First-principles data

DFT-r2SCAN run on TiIrCuGa (F-43m) finished: interband ε2 (0.5 eV) = 25, interband ε2 (0.75 eV) = 11, interband ε2 (1 eV) = 8.8, interband ε2 (1.25 eV) = 6.8, interband ε2 (1.5 eV) = 12, interband ε2 (2 eV) = 26
DFT-r2SCAN run on TmAgPb (P-62m, #189) finished: interband ε2 (0.5 eV) = 22, interband ε2 (0.75 eV) = 18, interband ε2 (1 eV) = 21, interband ε2 (1.25 eV) = 27, interband ε2 (1.5 eV) = 27, interband ε2 (2 eV) = 21
DFT-r2SCAN run on BaRu3Ge6 (Cmcm) finished: interband ε2 (0.5 eV) = 20, interband ε2 (0.75 eV) = 13, interband ε2 (1 eV) = 15, interband ε2 (1.25 eV) = 12, interband ε2 (1.5 eV) = 14, interband ε2 (2 eV) = 14
DFT-r2SCAN run on La2PdSi3 (P6/mmm, #191) finished: interband ε2 (3 eV) = 14, interband ε2 (5 eV) = 9.4
DFT-r2SCAN run on BaCa2Ga2 (I4/mmm, #139) finished: interband ε2 (3 eV) = 6.1, interband ε2 (5 eV) = 5.7
DFT-r2SCAN run on Rh5Si2B (Pbam) finished: interband ε2 (0.5 eV) = 90, interband ε2 (0.75 eV) = 60, interband ε2 (1 eV) = 42, interband ε2 (1.25 eV) = 41, interband ε2 (1.5 eV) = 33, interband ε2 (2 eV) = 19
DFT-r2SCAN run on V2CrCoIr2Al2 (P-4m2) finished: interband ε2 (3 eV) = 27, interband ε2 (5 eV) = 11
DFT-r2SCAN run on Sr2Ag5Al5 (Amm2, #38) finished: interband ε2 (0.5 eV) = 87, interband ε2 (0.75 eV) = 42, interband ε2 (1 eV) = 31, interband ε2 (1.25 eV) = 24, interband ε2 (1.5 eV) = 27, interband ε2 (2 eV) = 25
DFT-r2SCAN run on HfTa2Ga2 (P4/mbm, #127) finished: interband ε2 (0.5 eV) = 32, interband ε2 (0.75 eV) = 26, interband ε2 (1 eV) = 22, interband ε2 (1.25 eV) = 21, interband ε2 (1.5 eV) = 20, interband ε2 (2 eV) = 15
DFT-r2SCAN run on Cr2Ni9Al (P4/mmm, #123) finished: interband ε2 (3 eV) = 16, interband ε2 (5 eV) = 6.1
DFT-r2SCAN run on Ca3Ni7C2 (R-3m) finished: interband ε2 (3 eV) = 11, interband ε2 (5 eV) = 6.4
DFT-r2SCAN run on Zr6Pt2P (P-62m, #189) finished: interband ε2 (3 eV) = 12, interband ε2 (5 eV) = 12
DFT-r2SCAN run on Y4PdGa12 (Im-3m) finished: interband ε2 (3 eV) = 16, interband ε2 (5 eV) = 7.5
DFT-r2SCAN run on Ru2TaGe (I4/mmm, #139) finished: interband ε2 (3 eV) = 35, interband ε2 (5 eV) = 14
r²SCAN+rVV10 run on Fr2AgBr4 (I4/mmm, #139) finished: interband ε2 (3 eV) = 0.00, interband ε2 (5 eV) = 1.3
DFT-r2SCAN run on Ca5Mg (P4/mmm, #123) finished: interband ε2 (3 eV) = 2.6, interband ε2 (5 eV) = 2.7